PBE+U predicts that Cu2CoZr2F14 (C2/m, #12) has a lattice constant a of 9.056 Å, a lattice constant b of 6.469 Å, a lattice constant c of 9.145 Å and a β of the conventional cell of 93.10 °.
PBE predicts that Dy2MnFe4Ge8 (P-3m1, #164) has a lattice constant a of 4.051 Å and a lattice constant c of 16.70 Å.
PBE gives AuLi7O4 (R-3m) (at 8 GPa) a lattice constant a of 5.850 Å, a lattice constant c of 13.84 Å, a density of 3.760 g/cm³, a mean distance to the nearest neighbour of 1.760 Å, a shortest distance from Au to its first shell of neighbours of 2.014 Å and a longest distance from Au to its first shell of neighbours of 2.014 Å.
PBE predicts that AgCuAl2 (R3m, #160) has a lattice constant a of 2.889 Å, a lattice constant c of 25.87 Å, a density of 6.003 g/cm³ and a mean distance to the nearest neighbour of 2.662 Å.